Calculated properties

r2SCAN meta-GGA predicts that wurtzite Al0.67Sc0.33N alloyed with Ti at 4.17% of the metal sites and C at 4.17% of the non-metal sites (no applied stress, one SQS realization with cell contents Al30Sc16Ti2C2N46, uniformly poled (one domain)) (remark: not checked against measurements) has an elastic constant C11 of 308 GPa, an elastic constant C12 of 151 GPa, an elastic constant C13 of 131 GPa, an elastic constant C33 of 202 GPa and an elastic constant C44 of 105 GPa.
r2SCAN meta-GGA gives polar orthorhombic (Pca21) ZrO2 with In on 12.5% of the cation sites and Nb on 12.5% of the cation sites (at zero stress, single quasirandom Zr24In4Nb4O64 supercell without domain walls, tensor axes: 1 long axis, 3 along P (P = 0 in fluorite)) (remark: not checked against measurements) an elastic constant C11 of 260 GPa, an elastic constant C22 of 357 GPa, an elastic constant C33 of 354 GPa, an elastic constant C23 of 116 GPa, an elastic constant C13 of 67 GPa and an elastic constant C12 of 97 GPa.